Simulation summary

the gas-phase dissociative electron attachment e⁻ + Ti(iPr)(OMe)3 → Ti(OMe)3⁻ + iPr was studied in B2GP-PLYP-D3(BJ)//ωB97X-D3(BJ) (remark: not checked against measurements), where its E_th (thermochemical, 0 K) equals 2.25 eV. the ZrO⁻ + F dissociation channel of electron attachment to an isolated ZrOF molecule was studied in r²SCAN-D4//ωB97X-D3(BJ) (remark: not checked against measurements), where its E_th (thermochemical, 0 K) equals 5.33 eV. Within B2GP-PLYP-D3(BJ)//ωB97X-D3(BJ), the AlCl⁻ + SiH3 channel of dissociative attachment to Al(SiH3)Cl in the gas phase (remark: not checked against measurements) is found to have an E_th (thermochemical, 0 K) of 0.94 eV. the gas-phase dissociative electron attachment e⁻ + InMe(OEt) → InMe⁻ + OEt was studied in PBE0-D3(BJ)//ωB97X-D3(BJ) (remark: not checked against measurements; a structure keeps a stray imaginary mode), where its E_th (thermochemical, 0 K) equals 1.52 eV. Within PBE0-D3(BJ)//ωB97X-D3(BJ), the gas-phase dissociative ionization e⁻ + TaCl4(SMe) → TaCl4 + SMe⁺ + 2 e⁻ (remark: not checked against measurements) is found to have an E_th (thermochemical, 0 K) of 11.85 eV. Cl⁻ production by DEA to gas-phase TeCl3 with TeCl2 as the neutral fragment was studied in ωB97M-V//ωB97X-D3(BJ) (remark: not checked against measurements), where its E_th (thermochemical, 0 K) equals -2.05 eV. Within B2GP-PLYP-D3(BJ)//ωB97X-D3(BJ), the gas-phase dissociative ionization e⁻ + HfMeCl3 → HfCl3 + CH3⁺ + 2 e⁻ (remark: not checked against measurements) is found to have an E_th (thermochemical, 0 K) of 13.13 eV. Within PBE0-D3(BJ)//ωB97X-D3(BJ), the gas-phase dissociative electron attachment e⁻ + Zr(NMe2)(OH)2 → Zr(NMe2)(OH) + OH⁻ (remark: not checked against measurements; a ground state's spin is unsure) is found to have an E_th (thermochemical, 0 K) of 4.04 eV.